Computed values

Calculations on intermetallic ScAl3 (I4/mmm, #139) with r²SCAN yield a volume of 17 Å³ per atom.
Calculations on intermetallic NbVCrRu (P4mm, #99) with r²SCAN yield a volume of 14 Å³ per atom.
With r²SCAN, we obtain for intermetallic Ca12Au6Al (Im-3, #204) a volume of 30 Å³ per atom.
Calculations on intermetallic Au8In3 (C2/m, #12) with r²SCAN yield a volume of 19 Å³ per atom.
Calculations on Ba2CuTaS6 (barium copper tantalum sulfide) (P-3m1, #164) with r²SCAN yield a volume of 23 Å³ per atom.
With r2SCAN+rVV10, we obtain for CsYbGeS3 (Cmcm) a volume of 28 Å³ per atom.
With r²SCAN, we obtain for NaTiF5 (C2/c) a volume of 14 Å³ per atom.
With r²SCAN, we obtain for Rb2PbW3O12 (R-3m) a volume of 16 Å³ per atom.